First-principles data

[r²SCAN with HSE06 band edges] ordered inverse spinel zinc orthostannate (No. 91), Ru_Sn defect, at the chemical-potential limit giving the lowest formation energy, Δμ(Ru) = 0 eV, Δμ(Sn) = -2.02 eV (elemental references) (remark: not checked against measurements): energy of formation for net charge +1 with the electron chemical potential at the VBM = -1.68 eV, energy of formation for net charge 0 with the electron chemical potential at the VBM = 0.36 eV, energy of formation for net charge -1 with the electron chemical potential at the VBM = 3.59 eV, formation energy (EF = Eg/2) = -0.04 eV
[r²SCAN+rVV10 with HSE06 band edges] zincblende cadmium telluride (No. 216), Al_Cd defect, at the chemical-potential limit giving the lowest formation energy, Δμ(Al) = 0 eV, Δμ(Cd) = -0.08 eV (elemental references) (remark: not checked against measurements): energy of formation for net charge +1 with the electron chemical potential at the VBM = -0.94 eV, formation energy (EF = Eg/2) = -0.15 eV